Computed values

Formula & Space group & Case & Method & Substitution energy [eV] \\
\hline
Ag2Cu & P3m1, #156 & substitutional Pt on the Ag site (PtAg) (site 6 of 6), 1 out of 24 & DFT-HSE06 & -0.48 \\